Computed values

Compound & Symmetry & Theory & Remark & Formation energy per atom [eV/atom] \\
\hline
PdNiCuIn2 & P3m1 & HSE06 & doubtful: it includes the strain energy of another functional's geometry & -0.3 \\
tetragonal Y5Au4Al & #123 & PET-OMat-S (machine-learned potential) & - & -0.8 \\
orthorhombic Sc3RhNi2Ge3 & #38 & r2SCAN & - & -0.9 \\
Pt3TeSe5 & R3 & HSE06+D3(BJ) & doubtful: it includes the strain energy of another functional's geometry & -0.4 \\
In2Hf2O7 & C2/m & r2SCAN & - & -2.8 \\
tetragonal Mn2PdNi9 & #123 & r2SCAN & doubtful: it includes the strain energy of another functional's geometry & -0.1 \\
WIr2Co & Ama2 & HSE06 & doubtful & -0.3 \\
rhombohedral Ta5W2 & #166 & HSE06 & doubtful: it includes the strain energy of another functional's geometry & -0.1 \\